## GaSb in F$\bar{4}$3m, 90-degree Shockley partial, Burgers vector 1/6⟨112⟩, line along ⟨110⟩, glide plane (111), core structure: glide set, with the double-period reconstruction, dipole array with cores 21 Å apart
r2SCAN results
remark: not checked against measurements
shortest Ga-Sb bond (at the Ga core): 2.61 Å
longest Ga-Sb bond (at the Ga core): 2.79 Å
shortest Ga-Ga bond (at the Ga core): 2.49 Å
longest Ga-Ga bond (at the Ga core): 2.50 Å